Simulation summary

Task: estimate the Eliashberg theory (on r2SCAN's linear response, with PBEsol's spin-orbit correction) result for trigonal C4N2Ta3Ti3 (space group P-3m1, trigonal) (spin-orbit: if heavy).
Answer: coherence length ξ of the defect-free superconductor from r2SCAN, with any correction for spin-orbit interaction 63 nm, superconducting gap variation across the Fermi surface (r2SCAN, SOC-corrected where applicable) 30 % and λep⟨(ħω)²⟩ in r²SCAN, including any correction for spin–orbit coupling 1237 meV²

Q: What does Eliashberg theory (on r2SCAN's linear response, with PBEsol's spin-orbit correction) give for rhombohedral GeSbTe3 (space group R3m, rhombohedral) (spin-orbit: if heavy)?
A: The coherence length ξ of the defect-free superconductor from r2SCAN, with any correction for spin-orbit interaction is 441 nm and the λep⟨(ħω)²⟩ in r²SCAN, including any correction for spin–orbit coupling is 53 meV².

Task: estimate the Eliashberg theory (on r2SCAN's linear response, with PBEsol's spin-orbit correction) result for tetragonal Hf4OScTc3 (space group P4/mmm, tetragonal) (spin-orbit: if heavy).
Answer: coherence length ξ of the defect-free superconductor from r2SCAN, with any correction for spin-orbit interaction 790 nm, superconducting gap variation across the Fermi surface (r2SCAN, SOC-corrected where applicable) 213 % and λep⟨(ħω)²⟩ in r²SCAN, including any correction for spin–orbit coupling 229 meV²

Q: What does Eliashberg theory (on r2SCAN's linear response, with PBEsol's spin-orbit correction) give for trigonal iridium ditelluride (space group P-3m1, trigonal) (spin-orbit: if heavy)?
A: The coherence length ξ of the defect-free superconductor from r2SCAN, with any correction for spin-orbit interaction is 85 nm, the superconducting gap variation across the Fermi surface (r2SCAN, SOC-corrected where applicable) is 26 % and the λep⟨(ħω)²⟩ in r²SCAN, including any correction for spin–orbit coupling is 138 meV².

Q: What does Eliashberg theory (on r2SCAN's linear response, with PBEsol's spin-orbit correction) give for Li6SnGe (space group P4/mmm) (spin-orbit: if heavy)?
A: The coherence length ξ of the defect-free superconductor from r2SCAN, with any correction for spin-orbit interaction is 892 nm and the λep⟨(ħω)²⟩ in r²SCAN, including any correction for spin–orbit coupling is 315 meV².

Q: What does Eliashberg theory (on r2SCAN's linear response, with PBEsol's spin-orbit correction) give for cubic Mo2TcW (space group Fm-3m, cubic) (spin-orbit: if heavy)?
A: The coherence length ξ of the defect-free superconductor from r2SCAN, with any correction for spin-orbit interaction is 17 nm, the superconducting gap variation across the Fermi surface (r2SCAN, SOC-corrected where applicable) is 33 % and the λep⟨(ħω)²⟩ in r²SCAN, including any correction for spin–orbit coupling is 473 meV².

Task: estimate the Eliashberg theory (on r2SCAN's linear response, with PBEsol's spin-orbit correction) result for In3Te4 (space group R-3m) (spin-orbit: if heavy).
Answer: coherence length ξ of the defect-free superconductor from r2SCAN, with any correction for spin-orbit interaction 776 nm and λep⟨(ħω)²⟩ in r²SCAN, including any correction for spin–orbit coupling 36 meV²

Task: estimate the Eliashberg theory (on r2SCAN's linear response, with PBEsol's spin-orbit correction) result for orthorhombic Ta9W (space group Cmmm, orthorhombic) (spin-orbit: if heavy).
Answer: coherence length ξ of the defect-free superconductor from r2SCAN, with any correction for spin-orbit interaction 52 nm, superconducting gap variation across the Fermi surface (r2SCAN, SOC-corrected where applicable) 31 % and λep⟨(ħω)²⟩ in r²SCAN, including any correction for spin–orbit coupling 180 meV²

Q: What does Eliashberg theory (on r2SCAN's linear response, with PBEsol's spin-orbit correction) give for Hf3Si (space group Pm-3n) (spin-orbit: if heavy)?
A: The coherence length ξ of the defect-free superconductor from r2SCAN, with any correction for spin-orbit interaction is 24 nm, the superconducting gap variation across the Fermi surface (r2SCAN, SOC-corrected where applicable) is 38 % and the λep⟨(ħω)²⟩ in r²SCAN, including any correction for spin–orbit coupling is 207 meV².

Task: estimate the Eliashberg theory (on r2SCAN's linear response, with PBEsol's spin-orbit correction) result for tetragonal InNb8Sb (space group P4/mmm, tetragonal) (spin-orbit: if heavy).
Answer: coherence length ξ of the defect-free superconductor from r2SCAN, with any correction for spin-orbit interaction 40 nm, superconducting gap variation across the Fermi surface (r2SCAN, SOC-corrected where applicable) 57 % and λep⟨(ħω)²⟩ in r²SCAN, including any correction for spin–orbit coupling 239 meV²

Q: What does Eliashberg theory (on r2SCAN's linear response, with PBEsol's spin-orbit correction) give for trigonal SbSn2Te2Tl (space group P-3m1, trigonal) (spin-orbit: if heavy)?
A: The coherence length ξ of the defect-free superconductor from r2SCAN, with any correction for spin-orbit interaction is 57 nm, the superconducting gap variation across the Fermi surface (r2SCAN, SOC-corrected where applicable) is 25 % and the λep⟨(ħω)²⟩ in r²SCAN, including any correction for spin–orbit coupling is 82 meV².

Q: What does Eliashberg theory (on r2SCAN's linear response, with PBEsol's spin-orbit correction) give for Nb6IrSi (space group Pm-3) (spin-orbit: if heavy)?
A: The coherence length ξ of the defect-free superconductor from r2SCAN, with any correction for spin-orbit interaction is 7 nm, the superconducting gap variation across the Fermi surface (r2SCAN, SOC-corrected where applicable) is 32 % and the λep⟨(ħω)²⟩ in r²SCAN, including any correction for spin–orbit coupling is 491 meV².